{"compound": "tetragonal ZrScAsP", "space_group": "P4/mmm", "method": "DFT-r2SCAN", "electric field gradient V_zz at Sc [×10²¹ V/m²]": 0.53, "EFG asymmetry (Sc)": 0.00, "magnitude of the Sc quadrupole coupling constant [MHz]": 2.83, "highest nuclear quadrupole resonance frequency of scandium [MHz]": 0.606, "electric field gradient V_zz at As [×10²¹ V/m²]": -0.10, "EFG asymmetry (As)": 0.00}
{"compound": "Tl2VCl5", "space_group": "P4/mmm", "method": "r2SCAN+U+rVV10 shifted to the HSE06 gap", "photon energy at which the direct absorption coefficient reaches 1 μm⁻¹ [eV]": 3.02, "computed absorption onset energy minus bandgap [eV]": 0.16, "photon energy at which the direct absorption coefficient reaches 10 μm⁻¹ [eV]": 3.86, "optical absorption coefficient for vertical transitions at a wavelength of 589 nm [per μm]": 0.00, "ideal PCE at 0.5 μm absorber thickness (direct transitions only) [%]": 1.8}